At the PBE level, Ca2SbTaO6 [I4/m] shows a hole mass (harmonic mean over directions) of 0.380 m_e. At the EAM (force field) level, Cu3Ni [Pmm2] shows a volume of 11.8 Å³/atom. According to PBE+D3(BJ), GaBNP [R3m] (on the lattice of AlBNP) (remark: doubtful) has a mean electronic relative permittivity of 7.765. At the PBEsol level, AlB3N2Sb2 [Pmm2] shows a density of states within about 0.2 eV of the Fermi level of 0.104 states/eV per atom. According to PBEsol, AlInCu2O4 [P-3m1] has a volume of 11.8 Å³/atom. According to r2SCAN, Hf2BiNaO6 [P4mm] has a volume of 13.9 Å³/atom. At the PBE+D3(BJ) level, zirconium ditelluride (ZrTe2) [P-3m1] (biaxially strained by -0.75% in the (0001) plane) shows a lattice constant a of 3.846 Å, a lattice constant c of 6.566 Å, a density of 6.838 g/cm³, a mean distance to the nearest neighbour of 2.883 Å, a shortest distance from Zr to its first shell of neighbours of 2.883 Å and a longest distance from Zr to its first shell of neighbours of 2.883 Å. Experiment gives unstrained ZrTe2 (CdI2 type, P-3m1) a = 3.952 Å. Experiment gives unstrained ZrTe2 (P-3m1) a density of 6.38 g/cm³. At the PBEsol level, HfTaC2 [P4/mmm] shows a density of states within about 0.2 eV of the Fermi level of 0.266 states/eV per atom and a mean Fermi velocity of 8.009 10⁵ m/s. At the optB86b-vdW level, Ni2PdCoGe4 [Pm] (remark: doubtful: it includes the strain energy of another functional's geometry) shows a formation energy of -0.32 eV/atom. At the PBEsol level, MnAuSrAs2 [I-4m2] (applied [001]–[100] shear of +1.8%) shows a density of states within about 0.2 eV of the Fermi level of 0.273 states/eV per atom, a spin polarisation near the Fermi level of 48.07 %, a largest spin moment on one atom of 3.673 μB, an energy relative to the unstrained cell of 0.256 meV/atom and a shear stress of 0.234 GPa. At the PBEsol level, Cd2MgSeTe2 [Cm] (+3% strain applied along the [010] axis) shows a calculated band gap of 0.98 eV. At the PBEsol level, MnCuOS [Pm] shows a calculated band gap of 0.00 eV.